DFT results

Calculations on a neutral Te vacancy (V_Te) (site 5 of 7) in Be3Zn4Te7 (R3m, #160) (42-atom cell) with DFT-PBEsol yield a calculated max. energy gap near EF of 0.700 eV and a calculated occupied-unoccupied gap of 0.700 eV.